First-principles data

a free-standing (111) film of 6 cation layers cut from monoclinic (P21/c) Hf0.5Zr0.5O2, Hf and Zr in alternate planes, bare, doped with 1 Ti for Hf per 49 Å² cell, dopants in the second cation layer; PBEsol on r2SCAN+rVV10 geometries (remark: not checked against measurements); solution energy (taking up rutile TiO2 and giving off monoclinic HfO2) 0.121 eV per Ti; change on doping in the vacuum-level step (face near the dopants minus far face) 0.12 eV